DFT results

crystal  symmetry  theory  mean density of states in a window of roughly ±0.2 eV centred on E$_F$ [states/eV per atom]
BaSrZn2Sn2  P-3m1  r2SCAN  0.197
Ti-V-Al compound Ti$_2$VAl$_2$  Amm2, #38  r2SCAN+rVV10  0.822